| crystal | symmetry | case | theory | remark | result |
|---|---|---|---|---|---|
| Zr$_4$NbCN$_4$ | R$\bar{3}$m | neutral Zr vacancy (V$_\text{Zr}$) (next to 6 N), 30 atoms/cell | DFT (PBEsol) | doubtful: it relaxed to a cell whose proportions differ from the given one's by over 8% | D(E) averaged from about 0.4 eV below to about 0.4 eV above E$_F$ 0.264 states/eV per atom |
| AgCuHgSiSe$_4$ | I$\bar{4}$ | In-on-Hg substitution (In$_\text{Hg}$), 1-in-4 replacement | r²SCAN+D3(BJ)-ATM | - | energy of substitution -0.27 eV |
| cobaltite (CoAsS) | - | Te-on-As substitution (Te$_\text{As}$), 1-in-8 replacement | r²SCAN+rVV10 | - | total magnetization of the cell 1 Bohr magnetons; maximum site-projected spin moment 0.251 Bohr magnetons |
| TaNi$_4$Cu | F$\bar{4}$3m | neutral C interstitial defect (C$_\text{i}$), 24 atoms/cell | DFT (r2SCAN) | - | largest host-atom relaxation distance 0.592 angstrom |